DFT results

| formula | space group | case | functional | remark | result |
|---|---|---|---|---|---|
| CoO$_{8}$Cl$_{2}$ | R$\bar{3}$, no. 148 | sheet, 2 layers | DFT-HSE06 | - | directionally averaged hole effective mass (harmonic mean) 3.765 m_e; maximum site-projected spin moment 2.719 μB |
| LuYO$_{4}$ | Cm, no. 8 | - | DFT-PBEsol | doubtful | directionally averaged hole effective mass (harmonic mean) 2.095 m_e |
| BeSiSb2 | I-42d | - | DFT-r2SCAN | - | directionally averaged hole effective mass (harmonic mean) 0.170 m_e |
| ZrTiS$_{4}$ | P2/m, no. 10 | sheet, 1 layer | rev-vdW-DF2 | - | directionally averaged hole effective mass (harmonic mean) 0.195 m_e |
| Cs2KRbTe6 | Cm | - | DFT-HSE06 | doubtful | directionally averaged hole effective mass (harmonic mean) 1.315 m_e |
| Pb4Sn4S4Te3Se | Cm | - | N12 | - | directionally averaged hole effective mass (harmonic mean) 0.141 m_e |
| YSbO$_{3}$ | R3m, no. 160 | - | DFT-PBEsol | - | directionally averaged hole effective mass (harmonic mean) 2.075 m_e |
| In$_{2}$TeSe | P$\bar{3}$m1, no. 164 | sheet, 2 layers | r2SCAN+rVV10 | - | directionally averaged hole effective mass (harmonic mean) 1.797 m_e |
| Mg2TaN3 | C2/c | - | DFT-r2SCAN | - | directionally averaged hole effective mass (harmonic mean) 0.615 m_e |
| Li2CaBr4 | C2/m | - | rMGGAC | doubtful | directionally averaged hole effective mass (harmonic mean) 1.391 m_e |
| PdPt$_{2}$Zn$_{2}$O$_{8}$ | C2, no. 5 | - | DFT-r2SCAN | - | directionally averaged hole effective mass (harmonic mean) 2.068 m_e; mixing energy relative to Pd$_{3}$Zn$_{2}$O$_{8}$ and Pt$_{3}$Zn$_{2}$O$_{8}$ in the C2/m structure -2.025 meV/atom |
| Cd$_{2}$Zn$_{2}$S$_{3}$Se | Cm, no. 8 | - | SOGGA11 | - | directionally averaged hole effective mass (harmonic mean) 0.458 m_e |
| Rb$_{2}$TiBrCl$_{5}$ | I4mm, no. 107 | - | DFT-PBEsol | doubtful | directionally averaged hole effective mass (harmonic mean) 1.116 m_e |
| Cd3Zn2SeTe4 | I-4m2 | - | DFT (LDA) | - | directionally averaged hole effective mass (harmonic mean) 0.128 m_e |
| SrO$_{4}$Cl$_{2}$ | Ccce, no. 68 | sheet, 1 layer | PBEsol+D3 | - | directionally averaged hole effective mass (harmonic mean) 3.185 m_e |
| LaOAt | P4/nmm, no. 129 | - | rev-vdW-DF2 | doubtful | directionally averaged hole effective mass (harmonic mean) 0.540 m_e |
| Ca$_{4}$H$_{2}$F$_{2}$BrCl$_{3}$ | Fmm2, no. 42 | - | r2SCAN+D3(BJ) | doubtful | directionally averaged hole effective mass (harmonic mean) 1.303 m_e |
| Ti$_{3}$SiO$_{8}$ | P3m1, no. 156 | - | DFT-r2SCAN | doubtful | directionally averaged hole effective mass (harmonic mean) 1.778 m_e |
| RaBiO$_{2}$I | Cmcm, no. 63 | - | DFT-PBEsol | - | directionally averaged hole effective mass (harmonic mean) 2.919 m_e; Voigt–Reuss–Hill shear modulus 16.44 GPa; Young's modulus (Voigt–Reuss–Hill average) 42.64 GPa; ν$_{VRH}$ 0.297; polycrystalline longitudinal elastic wave velocity v$_{l}$ 2.731 km/s |
| MgAgInSe2S | Cm | - | N12 | - | directionally averaged hole effective mass (harmonic mean) 0.883 m_e; Voigt–Reuss–Hill shear modulus 15.96 GPa; Young's modulus (Voigt–Reuss–Hill average) 43.31 GPa; highest Γ-point phonon frequency of the simulation cell 309.4 cm^-1; ν$_{VRH}$ 0.357; polycrystalline longitudinal elastic wave velocity v$_{l}$ 3.901 km/s |
| NaIrS$_{2}$ | P$\bar{3}$m1, no. 164 | - | DFT-r2SCAN | - | directionally averaged hole effective mass (harmonic mean) 0.914 m_e |
| CsNaMgO2 | C2/c | - | DFT-PBEsol | doubtful | directionally averaged hole effective mass (harmonic mean) 3.361 m_e |
| Cd$_{5}$S$_{4}$Se | I$\bar{4}$, no. 82 | - | DFT-r2SCAN | - | directionally averaged hole effective mass (harmonic mean) 0.328 m_e |
| Hf2SnS6 | P-31m | - | GLLB-SC | - | directionally averaged hole effective mass (harmonic mean) 0.981 m_e |
| lutetium orthotantalate (LuTaO$_{4}$) | C2/m, no. 12 | - | DFT-r2SCAN | doubtful | directionally averaged hole effective mass (harmonic mean) 5.752 m_e |
| MgPbSe2 | R3m | - | DFT-r2SCAN | - | directionally averaged hole effective mass (harmonic mean) 0.399 m_e |
| BaMg2S3 | Immm | - | GAM | - | directionally averaged hole effective mass (harmonic mean) 0.583 m_e |
| Sn$_{2}$Pb$_{3}$STe$_{4}$ | Imm2, no. 44 | - | DFT-r2SCAN | - | directionally averaged hole effective mass (harmonic mean) 0.124 m_e; median optical transition energy E$_{med}$ 2.140 eV |
| AuCuAl$_{2}$Te$_{4}$ | C2, no. 5 | - | DFT-PBEsol | - | directionally averaged hole effective mass (harmonic mean) 0.205 m_e |
| orthorhombic SiP2 | Pnma | - | r2SCAN+rVV10 | - | directionally averaged hole effective mass (harmonic mean) 0.752 m_e |
| Ba$_{4}$Mg$_{4}$Si$_{3}$Ge | Pm, no. 6 | - | DFT-r2SCAN | doubtful: the gap is so narrow that the bands may be inverted | directionally averaged hole effective mass (harmonic mean) 0.236 m_e |
| In$_{2}$Ga$_{3}$P$_{3}$S$_{3}$ | Pmm2, no. 25 | - | TASK | - | directionally averaged hole effective mass (harmonic mean) 1.178 m_e |